| compound | case | functional | result |
|---|---|---|---|
| the intermediate in the aqueous oxidation of the Si-Si bond of SiH2-Si on an edge of a ten-atom cage cut from silicon and capped with H, as on a (100) face (a cluster model of silicon) by HO2⁻ | 3 further explicit waters, etchant at 1 mol/L, multistep oxidation; at this point: adduct | ωB97M-V/SMD//B3LYP-D4 | Si-Si WBO (bond to leaving group) 0.91; IAO atomic charge at the Si centre 0.57 e; leaving Si atom charge (IAO) -0.01 e; Si-O Wiberg bond order (new bond) 0.41 |
| second transition state in the aqueous cleavage of the Si-Si bond of Si(SiH3)(NH2)(OH)-SiH3 (a cluster model of silicon with nitrogen) by OH⁻ | 3 further explicit waters, etchant at 1 mol/L, associative path; at this point: Si-Si breaks | ωB97M-V/SMD//B3LYP-D4 | Si-Si WBO (bond to leaving group) 0.33; IAO atomic charge at the Si centre 1.35 e; leaving Si atom charge (IAO) -0.17 e |
| fourth transition state in the aqueous oxidation of the Si-Si bond of SiF3-SiH3 (a cluster model of silicon) by HO2⁻ | 3 further explicit waters, etchant at 1 mol/L, multistep oxidation; at this point: Si-O breaks | ωB97M-V/SMD//B3LYP-D4 | Si-Si WBO (bond to leaving group) 0.84; IAO atomic charge at the Si centre 1.64 e; leaving Si atom charge (IAO) 0.28 e |
| transition state in the aqueous oxidation of the Si-Si bond of SiH2-Si on an edge of a ten-atom cage cut from silicon and capped with H, as on a (100) face (a cluster model of silicon) by peracetic acid | 3 further explicit waters, etchant at 1 mol/L, one-step oxidation; at this point: 2 Si-O bonds form, Si-Si breaks, O-O breaks and H transfer | ωB97M-V/SMD//B3LYP-D4 | Si-Si WBO (bond to leaving group) 0.73; IAO atomic charge at the Si centre 0.57 e; leaving Si atom charge (IAO) 0.01 e; bond order (Wiberg) of the nascent Si–O bond 0.44 |
| second transition state in the aqueous oxidation of the Si-Si bond of Si(OH)3-SiH3 (a cluster model of silicon) by H2O2 with HCl | 3 further explicit waters, etchant at 1 mol/L, its parts already together, multistep oxidation; at this point: H transfer | ωB97M-V/SMD//B3LYP-D4 | Si-Si WBO (bond to leaving group) 0.89; IAO atomic charge at the Si centre 1.50 e; leaving Si atom charge (IAO) 0.30 e |
| second transition state in the aqueous cleavage of the Si-Si bond of Si(OH)F-Si on an edge of a ten-atom cage cut from silicon and capped with H, as on a (100) face (a cluster model of silicon) by HF2⁻ | 3 further explicit waters, etchant at 1 mol/L, associative path; at this point: Si-Si breaks | ωB97M-V/SMD//B3LYP-D4 | Si-Si WBO (bond to leaving group) 0.08; IAO atomic charge at the Si centre 1.63 e; leaving Si atom charge (IAO) -0.43 e |
| transition state in the aqueous oxidation of the Si-Si bond of SiH2(SiH3)-SiH3 (a cluster model of silicon) by HOCl | 3 further explicit waters, etchant at 1 mol/L, one-step oxidation; at this point: 2 Si-O bonds form, Si-Si breaks, O-Cl breaks and 2 H transfers | ωB97M-V/SMD//B3LYP-D4 | Si-Si WBO (bond to leaving group) 0.79; IAO atomic charge at the Si centre 0.15 e; leaving Si atom charge (IAO) 0.60 e; bond order (Wiberg) of the nascent Si–O bond 0.11 |
| first intermediate in the aqueous cleavage of the Si-Si bond of Si(SiH3)2(OH)-SiH3 (a cluster model of silicon) by water | 4 further explicit waters, in pure water, associative path; at this point: adduct | ωB97M-V/SMD//B3LYP-D4 | Si-Si WBO (bond to leaving group) 0.92; IAO atomic charge at the Si centre 0.74 e; leaving Si atom charge (IAO) 0.30 e |